- SrBi$_{2}$O$_{4}$ (C2/m): r2SCAN+rVV10 theoretical E$_{g}$ 3.04 eV
- NaAlTe$_{3}$ (P2$_{1}$/c): HSE06 hybrid DFT theoretical E$_{g}$ 1.67 eV